FeCo3Pt4Ni6 [Pm]; r2SCAN; net magnetization: 1.02 μ_B/atom
Ba$_2$AuO$_2$Br(11$\bar{2}$0) slab [R$\bar{3}$m], d$_{slab}$ = 8.6 Å; SCAN+rVV10 (remark: doubtful: it includes the strain energy of another functional's geometry); surface formation energy: 0.59 J m-2
1T-PtS$_2$ [P$\bar{3}$m1], Ta$_{\mathrm{Pt}}$ defect, 1 out of 9; PET-OMat-S (machine-learned potential) (remark: doubtful: it includes the strain energy of another functional's geometry); energy of substitution: -1.16 eV
L12 Co$_3$Pd(111) slab, d$_{slab}$ = 6.2 Å; v2-sregTM; N(E) within ~0.2 eV of E$_F$: 1.044 states/eV per atom; spin polarization around the Fermi energy: -62.12 %; largest on-site spin moment: 1.907 μ_B
scheelite-type SrCrO$_4$(001) slab, d$_{slab}$ = 12.3 Å; MS1; ionization potential: 7.17 eV
Rb$_2$NbF$_2$Br$_4$ [C2/m]; WC; volume: 29.0 Å3/atom
Li2CdGeO4 [Pmn21]; r2SCAN; E$_{onset}$ (α = 10 μm⁻¹): 4.200 eV; reflectance at 589 nm: 9.167 %; n at 589 nm: 1.869; imaginary refractive index (589 nm): 0.000; n at 193 nm: 1.640; imaginary refractive index (193 nm): 0.563
NbIrCo [P6$_3$/mmc]; SevenNet-0 (machine-learned potential); single-crystal elastic constant C11: 212.8 GPa; single-crystal elastic constant C12: 255.4 GPa; single-crystal elastic constant C13: 171.2 GPa; single-crystal elastic constant C33: 321.7 GPa; single-crystal elastic constant C44: 10.91 GPa
Ta$_6$Al$_7$, film, in (10$\bar{1}$1) orientation,, approximately 13 Å thick, with Ga on the outermost Al sites; HISS; work function Φ: 3.99 eV
double perovskite Ca2FeOsO6 [P21/c], (010) surface, 8.3 Å film; r2SCAN; average nearest-neighbor distance: 1.985 Å; slab thickness d between the centres of the outermost atoms: 7.476 Å; separation of the closest pair of atoms: 1.791 Å
BaSe2S [P-421m], (100) surface, 3.5 Å film; HSE06; calculated minimum vertical band gap: 1.702 eV
WCr(001) slab [Imma], d$_{slab}$ = 4.3 Å; HSE06; work function Φ: 4.74 eV
Zr$_2$PS$_2$ [R$\bar{3}$m], Cl$_{\mathrm{S}}$ defect, 1 out of 14; r²SCAN+SOC; N(E) within ~0.4 eV of E$_F$: 0.325 states/eV per atom
SrPd$_5$Bi$_2$(001) slab [Immm], d$_{slab}$ = 11.5 Å; PBEsol; calculated E$_g$: 0.00 eV
HfZr2NbN4 [P4/mmm]; HSE06; N(E) within ~0.4 eV of E$_F$: 0.265 states/eV per atom
SnGe$_3$O$_8$ [C2], Ga$_{\mathrm{Ge}}$ defect (site 2 of 2), 1 out of 6; PBEsol+D3(BJ); total magnetization of the cell: 1 μ_B; largest on-site spin moment: 0.160 μ_B